amorphous InGaZnO4 (cooled at 3 K/ps), H atom (neighbours Zn at 1.81 Å (which has 4 O), Zn at 2.13 Å (4 O); nearest O at 2.35 and 2.39 Å) with the most spin in its sphere at interstitial H (charge 0; as H on metal; nearest metals Zn at 1.8 Å, Zn at 2.1 Å, In at 2.6 Å, Zn at 2.8 Å and In at 3.1 Å) / LAK on r²SCAN geometries (remark: a learned potential made the glass; the structure isn't a minimum in HSE06; this form is never the stable one in HSE06) / net s spin on the atom (in its PAW sphere) 0.275 electrons